Within RPBE-D3(0) on r2SCAN+rVV10 geometries, one CH4 molecule on free-standing monolayer h-BN with a triangular nine-atom hole (six B and three N) whose 9 rim atoms each carry one H (remark: r2SCAN+rVV10 missed its lab check on the few such cases measured) is found to have a physical adsorption energy (negative = energetically favorable) of -0.216 eV.
Within r2SCAN-D4//ωB97X-D3(BJ) (ωB97X-V for some structures), an intermediate species in the vapor-phase ligand exchange of WCl5 with AlH3 producing WHCl4 and AlH2Cl (doublet, with both the old and the new bonds, off the path) (remark: not checked against measurements; strong spin-orbit coupling is left out) is found to have an enthalpy change from the free reactants at 298 K of -148.9 kJ/mol.
Within a collision-limit estimate on PBE0-D3(BJ), the gas-phase reaction MnCp(CO)2(CNMe) → MnCp(CO)(CNMe) + CO (CNMe: methyl isocyanide) (remark: not checked against measurements) is found to have an upper limit of log10 k∞ (k∞ in s⁻¹) at 200 °C of -1.2, an upper limit of log10 k∞ (k∞ in s⁻¹) at 300 °C of 2.4 and an upper limit of log10 k∞ (k∞ in s⁻¹) at 400 °C of 5.0.
Within PBE0-D3(BJ), gaseous YCl2 is found to have a dipole moment μ of 3.05 D, a highest occupied molecular orbital (HOMO) energy of -5.04 eV, a calculated ε_LUMO − ε_HOMO of 2.55 eV, a ZPE correction to the electronic energy of 4.7 kJ/mol, a standard molar entropy at 298 K of 309 J/(mol K) and a harmonic wavenumber of the strongest infrared band of 376 cm^-1.
Mo(CO)6 adsorbed on a full inhibitor layer of aniline (bound by aniline → C6H6N* + ½ H2; 2.6 per nm²), less one molecule per cell, on bare Mo(110) (1.54 nm² cell) was studied in rev-vdW-DF2//r2SCAN+rVV10 (remark: not checked against measurements), where its adsorption energy of the intact molecule, negative when bound equals -0.48 eV.
Si on Rh's site at the coherent twin boundary on (111) in Rh (Fm-3m) was studied in r2SCAN meta-GGA, where its net atomic charge of Si from Bader analysis, site nearest the fault plane equals 0.65 e, its d_NN(Si), site closest to fault plane equals 2.658 Å, its Bader charge of Si far from the fault equals 0.66 e, its shortest interatomic distance to Si at a site far from the fault equals 2.654 Å and its relaxation volume at a bulk-like site far from the fault plane equals -1.8 Å³.
an α-In2Se3-structured Ga2Se3 single layer (under -2% biaxial strain, homogeneous polarization switching with fixed lattice constants) was studied in r2SCAN meta-GGA (remark: not checked against measurements), where its switching barrier equals 55.81 meV per 5-atom cell.
Within transition-state theory on HSE06-D3(BJ)//r2SCAN+rVV10 with a CCSD(T) cluster correction, the reaction Si-H* + SiHCl3 → Si-Cl* + SiH2Cl2 (ligand's swap with surface hydrogen) on H-terminated Si(100)-(2×1) with one H per dimer atom (1.18 nm² surface cell) (remark: not checked against measurements) is found to have a log10 of the reaction rate per free site (s⁻¹) from the gas phase at 1 Torr and 100 °C of -18.5, a log10 of the reaction rate per free site (s⁻¹) from the gas phase at 1 Torr and 200 °C of -14.3, a log10 of the reaction rate per free site (s⁻¹) from the gas phase at 1 Torr and 300 °C of -11.5, a log10 of the reaction rate per free site (s⁻¹) from the gas phase at 1 Torr and 400 °C of -9.5, a base-10 log of the elementary-step rate constant, in s⁻¹, from the adsorbed initial state at 100 °C of -12.1 and a base-10 log of the elementary-step rate constant, in s⁻¹, from the adsorbed initial state at 200 °C of -6.9.
Within ωB97M-V//ωB97X-D3(BJ), the gas-phase addition MoO2Cl2 + SiH2Cl2 → MoO(SiH2ClO)Cl3 (remark: not checked against measurements) is found to have a ΔH‡ (298 K, singlet path, vs. separated reactants) of 75.6 kJ/mol.
A C atom (bonded to 3 H and Si; one of 3 alike) of intact adsorbed SiMe3Cl on hydroxylated monoclinic ZrO2(-111) surface (4.5 bridging OH/nm²) (coverage 0.75 × 10¹⁴ cm⁻²) was studied in r2SCAN ΔSCF on r2SCAN+rVV10 geometries (remark: its lab check passed, but had no case like this; at best metastable, as a reacted form is lower), where its C 1s XPS binding energy referred to the vacuum level of the surface before adsorption and calibrated to a single measured peak equals 289.85 eV.
a bilayer of α-In2Se3 (fourfold side up) on α-In2Se3 (fourfold side down) sliding from AbBcA BcAaB to AbBcA CaBbC stacking (registry given bottom first, anions in caps) was studied in optB86b-vdW (remark: not checked against measurements; sensitive to the choice of valence shells; a change to the β form may be easier than sliding), where its sliding barrier (out of AbBcA BcAaB stacking) equals 34.47 meV per unit cell, its sliding barrier per area (out of AbBcA BcAaB stacking) equals 2.430 meV/Å² and its sliding barrier (out of AbBcA CaBbC stacking) equals 15.69 meV per unit cell.
cleavage of the GeCl3–SiCl3 bond in gas-phase Ge(SiCl3)Cl3 was studied in PBE0-D3(BJ)//ωB97X-D3(BJ) (remark: not checked against measurements), where its dissociation energy at 0 K equals 2.83 eV.
a 5-atom Pd cluster on bare TiN(100) (lowest heaped or upright form) was studied in r2SCAN+rVV10, where its minimum Pd-Pd interatomic distance in the cluster equals 2.67 Å, its min. distance to a surface nitrogen atom equals 2.04 Å, its overall charge state of the cluster from Bader charge analysis equals -1.00 e, its net spin magnetization of the cluster by Hirshfeld partitioning equals 0.0 μB and its cluster–support adhesion energy, E_adh (gas-phase cluster fixed in the adsorbed geometry as reference, positive for binding) equals 8.31 eV.
polar Pca2₁ HfO2 containing Nd on 12.5% of cation sites together with compensating O-site vacancies on 3.12% of O sites (zero stress, single Hf28Nd4O62 SQS, single domain, axis 1 ∥ long axis, axis 3 ∥ P (fluorite reference)) was studied in r2SCAN+rVV10 (remark: not checked against measurements; the polar phase is strongly distorted), where its C11 equals 320 GPa, its C22 equals 404 GPa, its C33 equals 392 GPa, its C23 equals 140 GPa, its C13 equals 98 GPa and its C12 equals 132 GPa.
Within r2SCAN + transition-state theory with r2SCAN vibrations, a Si self-interstitial (Si_{i}) in PdSi (No. 62) (remark: this method missed its lab check on diffusion in compounds; its lowest form is Si on Pd's site plus Pd interstitial) is found to have a log₁₀ of the defect's own diffusivity parallel to b (cm²/s, not multiplied by defect concentration) at 300 °C of -8.9.
The reaction Al* + 3 F* + 3 Zn(C2H5)2(g) → Al(C2H5)3(g) + 3 ZnF(C2H5)(g) at the added Al atom (originally bonded to 5 F) on α-AlF3 (01-12) surface with one additional AlF3 unit on it (surface unit cell of 1.92 nm²) was studied in rev-vdW-DF2//r2SCAN+rVV10 (remark: r2SCAN+rVV10 missed its lab check on which materials etch), where its overall ΔE per removed atom equals 5.04 eV.
gaseous InMe(OH)⁺ (singlet, cation of: hydroxo(methyl)indium) was studied in ωB97X-D3(BJ), where its net atomic charge of indium in the Hirshfeld scheme equals 1.05 e, its methyl ligand Hirshfeld charge q(Me) equals 0.10 e and its Hirshfeld charge on the hydroxyl group equals -0.15 e.
the transition state (TS) of CH3CH2SH(g) + Si(OCH3)(OSiH3)3(g) → CH3OH(g) + Si(OSiH3)3(SCH2CH3)(g) (singlet path; second reactant: a molecular model of a methoxy group; surface modeled: silica) was studied in ωB97X-D3(BJ), where its H-S distance (breaking bond) equals 1.71 Å, its Mayer bond order (MBO) of the H–S bond being broken equals 0.47, its Si-O distance (breaking bond) equals 1.77 Å, its Mayer bond order (MBO) of the Si–O bond being broken equals 0.83, its incipient H–O bond distance equals 1.13 Å and its Mayer bond order of the incipient H···O bond equals 0.49.
The reaction [C4H9O3P]H* + Hf(NMe2)4 → [C4H9O3P]Hf(NMe2)3* + HNMe2 (Hf(NMe2)4 = tetrakis(dimethylamido)hafnium) at a full inhibitor layer of butylphosphonic acid (bound by BuPO3H2 + OH* → PC4H10O3* + H2O; 3.4 per nm²) on amorphous SiO2 with 4.1 OH/nm² (1.45 nm² surface unit cell) was studied in optB88-vdW//r2SCAN+rVV10 (remark: not checked against measurements; one patch of a glass that a learned potential made; the slab has a lower form; the top may be a constrained point on the way into the layer), where its E_TS relative to the separated reactants equals -0.82 eV.
Within B2GP-PLYP-D3(BJ)//ωB97X-D3(BJ), the gas-phase dissociation GeMe3(vinyl) → GeMe2(vinyl) + CH3 (remark: not checked against measurements) is found to have a dissociation energy at 0 K of 3.34 eV.
Within HSE06 hybrid DFT, the Al-C pair (Al_{Si}–C_{i}) in 4H-SiC (No. 186) (4H polytype, charge 0, spin 1/2, on the quasi-cubic site of Si, about Cs symmetry, nucleus: Si with 4 C at 1.80 to 1.86 Å, 1.8 Å from the atom with the most spin, mean of 2 alike) is found to have a Voronoi atomic spin population ρ of 0.053 electrons, a s-projected spin magnetization within the atom's PAW sphere of 0.010 electrons, a PAW-sphere p spin population of the atom of 0.032 electrons and a d-orbital spin population in the atom's PAW sphere of 0.005 electrons.
Within r2SCAN-D4/SMD//B3LYP-D4, the HF-aided breaking of the Si-Si bond by H2O under aqueous conditions in silicon modeled as the cluster Si(SiH3)2(OH)-SiH3 (associative attack at 1 molar etchant, with 3 more water molecules included explicitly) (remark: this method missed its lab check; the change with temperature is unreliable) is found to have a log10 of the per-bond transition state theory rate in s⁻¹ at 80 °C in 1 M etchant of -6.9.
Within r2SCAN+rVV10, O2_Se in free-standing monolayer 1T-HfSe2 (remark: depends on the cell's size; the same atoms are lower as another defect; not checked against measurements) is found to have a defect formation energy in the neutral charge state, with chemical potentials set by O2 gas and solid Se of -4.53 eV.
Within RPBE, a lone aluminum adatom at an A step on Al(111) whose edge has silicon in every second site (remark: the same calculation in r2SCAN+rVV10 missed its lab check on barriers; the adatom is metastable, as it's lower once it enters or rearranges the surface; the added element's arrangement is assumed) is found to have a terrace hopping barrier, upper terrace of 0.056 eV, an E_a for hopping along the step foot of 0.435 eV, a step-edge crossing barrier for a downward hop, referenced to the adatom at the upper edge of 0.330 eV, an excess energy of the hop-down transition state over the terrace-hop transition state of 0.116 eV, a descent saddle-point energy for the exchange mechanism, relative to the upper-edge adsorption site of 0.026 eV and an ES barrier for descent by exchange, E_saddle(step) − E_saddle(terrace) of -0.189 eV.